[r2SCAN+rVV10] AlSnTaO6 in #18: volume = 10.6 Å³ per atom
[r2SCAN meta-GGA] hexagonal antiperovskite Ba3SbN in #194: shear modulus = 13 GPa, Young's modulus = 34 GPa